| Compound | Space group | Method | Remark | E_f [eV per atom] | measured |
|---|---|---|---|---|---|
| cubic lanthanum aluminate | Pm-3m | optB86b-vdW | - | -3.61 | LaAlO3 (perovskite, R-3c): formation enthalpy -1801.6 kJ/mol (298 K) |
| Si2CGe | P3m1 | SevenNet-0 (machine-learned potential) | doubtful: it relaxed to a cell whose proportions differ from the given one's by over 8% | 0.23 | - |
| Mn2NCl | P-4m2 | DFT (PBEsol) | - | -0.24 | - |
| RuIrCu4Al6 | P2/m | DFT-LDA | - | -0.28 | - |
| SnGe5Se6 | Pm | DFT (PBEsol) | - | -0.27 | - |
| InGa2AlO6 | Cm | RPBE | doubtful: it includes the strain energy of another functional's geometry | -1.87 | - |
| Pb2ZrSnSe6 | Cm | DFT (PBEsol) | - | -0.55 | - |
| Ti2Ru2AsP | P-6 | r²SCAN+rVV10 | doubtful: it includes the strain energy of another functional's geometry | -0.93 | - |
| ordered Si0.5Sn0.5 | P-3m1 | DFT (PBE) | - | 0.25 | - |
| WHfCSi | R3m | PW91 | doubtful: it includes the strain energy of another functional's geometry | -0.33 | - |
| HfGeSi2O8 | C2/m | DFT (PBEsol) | - | -2.64 | - |
| ordered Sn1.5Ge0.5C | P6_3mc | DFT (PBEsol) | - | 0.73 | - |